Formula, Space group, Case, Theory, Result
chalcopyrite ZnSnP₂, I4̄2d, "V_Zn⁰, Zn-rich regime", r²SCAN, formation energy 3.29 eV
Sr₂Pt₂Cu, Immm, -, r²SCAN, volume 22.7 Å³/atom
TiTa₂C₃, Immm, dilute solid solution of aluminum, r²SCAN, heat of solution of Al on C's site 4.77 eV; heat of solution of Al on C's site at saturation 5.13 eV; change of volume by one atom of Al on C's site 11.3 Å³
NaMn7O12, Im-3, -, r²SCAN, formation energy -2.07 eV/atom
Zr₈C₄O (001) surface, P4̄m2, -, r²SCAN, surface energy 1.77 J/m2
LiSiF₅, C2/c, -, r2SCAN+rVV10, density 2.57 g/cm³; energy above competing phases 44 meV/atom; cohesive energy 4.92 eV/atom
LiNiNbO₄, P4₁22, -, r2SCAN+U, calculated band gap 3.57 eV
Ta₄Ga₂C (130) surface, Pbam, -, r²SCAN, work function 4.30 eV